Computed values

Task: estimate the r²SCAN result for Mo3LiN4 [Pc, #7].
Answer: magnetization M 0.00 μB per atom

Q: What does r²SCAN give for GaTi3C4 [Pm-3m, #221]?
A: The V/N is 10.3 Å3/atom.